Calculated properties

At the RPBE level, Pt substituting for Pd in CsCl-type LiPd in Pm-3m (1 in 16) shows an average DOS within approximately ±0.4 eV of the Fermi level of 0.324 states/eV per atom.

According to DFT-PBE, Bi on the Ge site (next to 2 Ge, 2 Ni and 4 Pd) in monoclinic NiPdGeSi in Pm, #6 (sublattice concentration 1/8) has an average DOS within approximately ±0.4 eV of the Fermi level of 0.316 states/eV per atom.

At the rev-vdW-DF2 level, a neutral Te-on-Ga antisite in Ge2SbGaTe5 in P3m1 (36-atom cell) shows an average DOS within approximately ±0.4 eV of the Fermi level of 0.310 states/eV per atom.

According to DFT-PBEsol, a neutral Mn vacancy in tetragonal FeMnLa2Si2 in P-4m2, #115 (supercell of 24 atoms) has an average DOS within approximately ±0.4 eV of the Fermi level of 0.923 states/eV per atom, a DOS spin polarization near EF of -25.92 %, a total magnetic moment per cell of 6.557 Bohr magnetons and a max. atomic spin moment ms of 2.620 Bohr magnetons.

At the r²SCAN+D3(BJ) level, orthorhombic W2MoNbSe8 in Pmm2, #25 shows an average DOS within approximately ±0.4 eV of the Fermi level of 0.235 states/eV per atom and a ΔH_mix relative to NbMo3Se8 (Pmm2) and NbW3Se8 (Pmm2) of -1.684 meV/atom.

According to DFT-r2SCAN, a neutral H interstitial in Zr2Fe in I4/mcm (24-atom cell) has an average DOS within approximately ±0.4 eV of the Fermi level of 0.953 states/eV per atom.

According to r²SCAN+SOC, Zr on the Sc site (next to 1 Cu, 3 Ir and 4 Zn) in rhombohedral Zn2CuIrSc4 in R-3m, #166 (sublattice concentration 1/16) (remark: doubtful: the average over energy may be far from the value at the Fermi level itself, and can even change the other way) has an average DOS within approximately ±0.4 eV of the Fermi level of 0.574 states/eV per atom.

According to DFT-PBEsol, monoclinic HfZrSi2 in P2_1/m, #11 has an average DOS within approximately ±0.4 eV of the Fermi level of 0.291 states/eV per atom.